* Ru2Al (P-3m1, trigonal): SevenNet-l3i5 (machine-learned potential) (remark: not the ground state) cell volume per atom 13.9 A^3/atom
* Ir2CuAl (P4mm, tetragonal): LDA (VWN) D(E) averaged from about 0.2 eV below to about 0.2 eV above E_F 0.756 states/eV per atom, average Fermi velocity 3.591 10⁵ m/s
* ScRhZn2 (I4/mmm), on the lattice of ScRhCu2: DFT-r2SCAN resistivity–mean free path product in the basal plane 11.42 10⁻¹⁶ Ω m², ρ_0λ along c 17.68 10⁻¹⁶ Ω m²
* BaCl4 (P-1, triclinic): HLE16 mean clamped-ion dielectric constant 3.176, long-wavelength index of refraction (isotropic average) 1.782
* K2HfF4BrCl (Cm, monoclinic): DFT-r2SCAN static relative permittivity 6.8
* Ta3Ru (P4/mmm): DFT-PBEsol calculated band-gap energy 0.00 eV
* Cu6Si2N (Fm-3m, cubic): LAK (remark: doubtful) D(E) averaged from about 0.2 eV below to about 0.2 eV above E_F 0.404 states/eV per atom
* H2As2ZrO6 (P-3m1, trigonal): r²SCAN+D3(BJ) cell volume per atom 13.4 A^3/atom
* CdMg3ZnS2Te3 (Cm, monoclinic): DFT-PBEsol conduction-band effective mass 0.16 m_0
* VCu3 (P4/mmm, tetragonal): DFT-r2SCAN lattice parameter a 2.510 Å, lattice constant c 7.537 Å, density 8.450 g/cm^3, average nearest-neighbour interatomic distance 2.510 Å, avg. distance from Cu to its 12 NNs 2.550 Å
* SrYGa4 (I-4m2, tetragonal): DFT-PBEsol formation energy per atom -0.57 eV per atom
* CaZnBr2 (R-3m, rhombohedral): DFT-HSE06 calculated band-gap energy 3.04 eV
* Ta3ZrW2 (P4/mmm), on the lattice of Ta3NbW2: HSE12 calculated band-gap energy 0.00 eV
* Mg2AsP7 (P1, triclinic), +2% biaxial strain in the (001) plane: DFT-PBEsol (remark: without LO-TO splitting) ω_max(Γ) 463 cm⁻¹
* Li3VTe4 (P-43m): DFT-PBEsol linear birefringence (e-ray index minus o-ray index) 0.000
* CaLaCu2As2 (P-3m1), on the lattice of CaLaPd2As2: DFT-PBEsol lowest optical phonon frequency at Γ (imaginary shown as negative) 85.88 cm⁻¹
* CaMgCd2O4 (Cmmm, orthorhombic): DFT-HSE06 calculated band-gap energy 1.93 eV
* SnGe (P-3m1, trigonal), +1.6% biaxial strain in the (0001) plane, other dimensions held: BEEF-vdW calculated band-gap energy 0.00 eV
* Sn2PdTeS4Se (P1, triclinic): DFT-r2SCAN harmonic average of the effective mass of holes over crystal directions 0.504 m_0
* C54 TiGe2 (Fddd, orthorhombic), -1% biaxial strain in the (001) plane: DFT-PBEsol (remark: without LO-TO splitting) ω_max(Γ) 316 cm⁻¹
* Na2HgSiS4 (I-42m): DFT-PBEsol static relative permittivity 9.4
* KNa2Au3P2 (R-3m, rhombohedral): DFT-r2SCAN cell volume per atom 23.3 A^3/atom
* TiSi4C5 (I-4, tetragonal): GFN1-xTB (tight binding) elastic constant C33 267.8 GPa, elastic constant C44 124.1 GPa, polycrystalline Poisson's ratio ν (Hill average) 0.278, polycrystalline longitudinal sound velocity 9.819 km/s, transverse elastic wave velocity in the polycrystal 5.449 km/s, Debye temperature from elastic wave velocities 804.3 K
* CsBeAs (C2/m, monoclinic): DFT-r2SCAN cell volume per atom 29.3 A^3/atom